DFT results

Calculations on the (0001) beta-trisilicon tetranitride surface (space group P6_3/m, #176) (7.3 Å slab) with DFT (LDA) (remark: doubtful: it includes the strain energy of another functional's geometry) yield a surface energy per unit area of 3.11 J/m2. Measurements on Si3N4 (phase not stated) find a mean surface energy of 1.8 J/m² (clean powder).

Calculations on the (100) tetragonal ordered CdS0.6Te0.4 surface (space group I-4m2, #119) (8.8 Å slab) with PBE+D4 (remark: doubtful: it includes the strain energy of another functional's geometry) yield a surface energy per unit area of 0.42 J/m2.

Calculations on the (11-20) LiNbO3-type lithium metatantalate surface (10.3 Å slab) with DFT (PBEsol) yield a surface energy per unit area of 1.34 J/m2.

With LDA (VWN), we obtain for the (001) body-centered cubic tantalum metal surface (14.8 Å slab) (remark: doubtful: it includes the strain energy of another functional's geometry) a surface energy per unit area of 2.86 J/m2. In experiments on Ta (Im-3m), the mean surface energy is 2.5 J/m² (at the melting point).